crystal; space group; system; theory; substitution energy E_sub [eV]
Ba-Cu-Al compound BaCu2Al3; Cmcm, no. 63; zinc substituting for copper (Zn_Cu), sublattice concentration 1/8; MACE-MPA-0 (machine-learned potential); 0.33